DFT results

- wurtzite AlN with Mg on 33.3% of the cation sites and V on 16.7% of the cation sites, stress-free, one quasi-random Al24Mg16V8N48 cell: HSE ε⊥^S (static, E ⊥ c) 10.73, static dielectric constant parallel to c at constant strain, ε∥^S 13.23
- amorphous InGaZnO4, O atom (bonded to 1 In, 1 Ga and 1 Zn; to 1 In, 1 Ga and 2 Zn without the defect; 3.12 Å from the defect) at an O vacancy holding one H (charge +1; as H on metal; the missing O was bonded to 2 In and 1 Zn; nearest metals In at 2.1 Å, In at 2.1 Å, Zn at 2.3 Å, Ga at 2.9 Å and Zn at 3.1 Å): r²SCAN (remark: not checked against measurements; a learned potential made the glass; the structure isn't a minimum in HSE06; without the cell's charged background, about 0.2 eV higher per unit of positive charge; with the core hole its sign may differ) initial-state O 1s binding energy relative to the average for oxygen in the defect-free film -0.14 eV, initial-state O 1s core-level binding energy shift relative to the same atom in the defect-free structure -0.12 eV
- gaseous BCl2(PH3)⁺, singlet, cation of: dichloro(phosphine)boron: ωB97X-D3(BJ) zero-point energy 0.948 eV, highest vibrational frequency in the harmonic approximation 2581 1/cm
- clean TiN(100) surface, inhibitor layer of trimethylamine (bound by NMe3 → C3H8N* + ½ H2), 1.78 nm² supercell: rev-vdW-DF2//r2SCAN+rVV10 (remark: r2SCAN+rVV10 missed its lab check on layers' densities and losses; its electronic state is in doubt; this layer may not form) saturation uptake per unit area, until sites run out or further molecules gain over 0.5 eV less than the first 2.8 molecules per nm²
- surface reaction CH₃CH₂CH_ads → CH₃CH₂C_ads + H_ads on single-crystal Pt(111): harmonic transition-state theory on r2SCAN+rVV10//rev-vdW-DF2 (remark: the same calculation in rev-vdW-DF2 missed its lab check on barriers; the saddle has no imaginary mode on a rigid slab; the saddle is mainly another motion than the bond's breaking) log10 of the forward rate coefficient in s⁻¹ at 200 °C 11.5, log10 of the forward rate coefficient in s⁻¹ at 300 °C 11.6, log10 of the forward rate coefficient in s⁻¹ at 400 °C 11.8, log10 of the reverse rate constant in s⁻¹ at 300 °C, per site at unit coverages 2.1
- electron-induced heterolytic dissociation RuH₂(CO) → RuH₂⁻ + CO⁺ in the gas phase: r2SCAN-D4//ωB97X-D3(BJ) (remark: not checked against measurements) reaction threshold energy from thermochemistry at 0 K 15.81 eV
- conversion of Si₂H₆* + F* to SiH₃SiH₂* + HF* on the Si-terminated (011) slab of RhSi in the MnP structure (unit cell with b < a < c): harmonic transition-state theory on optB88-vdW//rev-vdW-DF2 (remark: the same calculation in rev-vdW-DF2 missed its lab check on barriers; the barrier may be far too high, as the path may not begin at the reactant's lowest pose; probably too high; only an estimate, as no saddle converged) log10 k_fwd (s⁻¹ per site, unit coverages) at 200 °C 3.2, log10 k_fwd (s⁻¹ per site, unit coverages) at 300 °C 5.4, log10 k_fwd (s⁻¹ per site, unit coverages) at 400 °C 7.0
- Si(110)–SiO₂ interface model 2, Si atom (bonded to 1 H at 1.45 Å and 3 O at 1.62 to 1.64 Å; 3.5 Å into the amorphous SiO2 from the interface) in a stack: HSE06 ΔSCF (remark: atoms' shifts narrowly missed their lab check; one small model of the interface; the frozen core made Si's shifts 12% too large in test molecules; includes this model's interface dipole) Si 2p binding energy shift relative to the average inside the Si layer 3.26 eV
- trigonal V₂N in P3̄1m, no. 162, point defect Co_V: PBEsol on r2SCAN geometries (remark: not checked against measurements) heat of solution of cobalt (references: bulk Co and bulk V) 1.95 eV
- the sublimation 1/2 Cu2(C10H19N2)2(s) → CuC10H19N2(g) (C10H19N2 has SMILES CC(C)(C)N=C1CCC(C)(C)[N-]1), molecular crystal, space group P21/c, 2 formula units per primitive cell: r2SCAN-D4//rev-vdW-DF2 (remark: the same calculation in rev-vdW-DF2 missed its lab check on differences between like compounds) static energy of sublimation ΔE_sub, phonons and molecular vibrations excluded 322.6 kJ/mol, enthalpy of sublimation at 298 K 315.9 kJ/mol
- gaseous CrS2, name: chromium disulfide: ωB97M-V without VV10//ωB97X-D3(BJ) (remark: spin-contaminated) dipole moment 3.53 D
- the aqueous equilibrium [In(H2O)6]³⁺ + C2H3N3 ⇌ [In(C2H3N3)(H2O)5]³⁺ + H2O, ligand, in any protonation state: 1,2,4-triazole: ωB97M-V/C-PCM//B3LYP-D4 with no outer waters (remark: the same calculation in ωB97M-V/SMD missed its lab check) log stability constant (log₁₀ K) at 25 °C 5.0